Calculated properties

crystal & space group & case & functional & result \\
\hline
orthorhombic Cu$_2$GeTe$_3$ & Imm2 & -2.25% strain along the [001] axis, no transverse cell relaxation & DFT-HSE06 & computed band gap 0.00 eV \\
tetragonal MnCuAl & P4/nmm & - & HSE12 & lowest optical phonon at the zone centre (negative if imaginary) -169.3 cm⁻¹ \\